Calculated properties

ScF3(110) on SnO2(100) by r²SCAN+rVV10 → separation work 1.37 J m⁻², minimum distance across the interface d_min 2.03 angstrom, interface dipole potential 1.33 eV
Pd(111) on tetragonal GeO2(100) by r²SCAN+rVV10 (remark: this method failed a lab check: work of separation) → separation work 0.803 J m⁻²